| crystal | system | functional | remark | result |
|---|---|---|---|---|
| Si₄O₅N₂/Si(001) stack | interstitial H (charge -1; 1.0 Å into the Si from the interface; nearest its centre are H at 0.0 Å, Si at 1.5 Å and O at 2.4 Å) in a stack | PBEsol on HSE06 geometries | atoms' shifts narrowly missed their lab check; one small model of the interface; a bond of the stack has broken | change in initial-state N 1s binding energy caused by the defect at one atom 3.6 Å from its centre -0.23 eV; change in initial-state O 1s binding energy caused by the defect at one atom 3.7 Å from its centre -0.28 eV |
| TiN(001)/m-ZrO₂(010)/TiN(001) stack | O on N's site (in the electrode's outer plane; nearest its centre are O at 0.0 Å, Ti at 2.1 Å and Ti at 2.2 Å) in a stack | PBEsol on r²SCAN geometries | atoms' shifts narrowly missed their lab check; one small model of the interface; the stack has a lower, rebuilt form; the stack's own moments are left out | defect-induced ΔEB(N 1s) (initial state, averaged over 3 atoms 3.0 Å from the defect center) 0.04 eV; defect-induced ΔEB(O 1s) (initial state, averaged over 2 atoms 3.0 Å from the defect center) 0.03 eV; change in initial-state N 1s binding energy caused by the defect at one atom 3.1 Å from its centre 0.01 eV |